FeTiTaO6 (space group P42nm) / r2SCAN+U / Fe 3d PDOS per atom integrated over occupied states: 5.6 / mean energy of the filled iron 3d states measured from the valence band edge: -5.90 eV / Ti 3d PDOS per atom integrated over occupied states: 1.8 / mean energy of the filled titanium 3d states measured from the valence band edge: -3.56 eV / Ta 5d PDOS per atom integrated over occupied states: 2.3 / mean energy of the filled tantalum 5d states measured from the valence band edge: -4.12 eV
La3YO (space group Pm-3m) / r2SCAN+rVV10 / O 2p PDOS per atom integrated over occupied states: 4.7 / mean energy of the filled oxygen 2p states measured from the Fermi level: -4.74 eV
BaNb10SiO19 (space group P63, no. 173) / r²SCAN / Ba 5p PDOS per atom integrated over occupied states: 5.9 / mean energy of the filled barium 5p states measured from the valence band edge: -12.94 eV / Nb 4d PDOS per atom integrated over occupied states: 3.1 / mean energy of the filled niobium 4d states measured from the valence band edge: -3.67 eV / Si 3p PDOS per atom integrated over occupied states: 0.8 / mean energy of the filled silicon 3p states measured from the valence band edge: -7.57 eV
W3MoTe2Se6 (space group P-6m2, no. 187) / r2SCAN+rVV10 / Te 5p PDOS per atom integrated over occupied states: 4.0 / mean energy of the filled tellurium 5p states measured from the valence band edge: -3.28 eV / Se 4p PDOS per atom integrated over occupied states: 4.3 / mean energy of the filled selenium 4p states measured from the valence band edge: -4.00 eV